Calculated properties

[r²SCAN] tetragonal Rh2TiIn(2 1 3) (space group I4/mmm): work function = 4.02 eV
[r²SCAN] tetragonal ScPt5Ge(1 1 8) (space group I4/mmm): work function = 5.04 eV
[r²SCAN] rhombohedral ScTi2Mo2Ru2(10-14) (space group R-3m): work function = 3.86 eV
[r²SCAN] hexagonal TbGa3(10-10) (space group P63/mmc): work function = 3.27 eV
[r²SCAN] orthorhombic TiGeSi(0 1 0) (space group Cmcm): work function = 4.16 eV
[r²SCAN] rhombohedral Fe3TiN4(01-18) (space group R-3m): work function = 3.82 eV
[r²SCAN+rVV10] tetragonal ThRu2Si2(0 0 1) (space group I4/mmm), alternative termination: work function = 2.44 eV
[r²SCAN] rhombohedral La3Ge2(0001) (space group R-3): work function = 2.58 eV
[r²SCAN+rVV10] monoclinic Ni4Ge3Si(0 0 1) (space group P21/m), spin polarisation off: work function = 4.61 eV
[r²SCAN] tetragonal Nb4BS4(2 1 0) (space group I4/mcm): work function = 5.66 eV
[PBEsol] tetragonal ReGeSb(1 0 1) (space group P4/nmm): work function = 4.63 eV
[r²SCAN] Sc3Se4 (space group Cmmm), (111) surface: work function = 4.02 eV
[r²SCAN+rVV10] KBC7 (space group P-6m2), (0001) surface: work function = 1.51 eV
[r²SCAN] trigonal MgPtCdGa(10-10) (space group P-3m1): work function = 3.90 eV
[r²SCAN+rVV10] tetragonal Zr3Te2(0 0 1) (space group I4/mmm): work function = 4.21 eV
[r²SCAN+rVV10] orthorhombic InRh3Te2S3(0 1 0) (space group P212121): work function = 4.66 eV